DFT results

compound, symmetry, functional, hole mass (along [110]) [m_e], hole mass (along [1−10]) [m_e]
V6O5F19, "P1, #1", r2SCAN+U+rVV10, 7.0, 14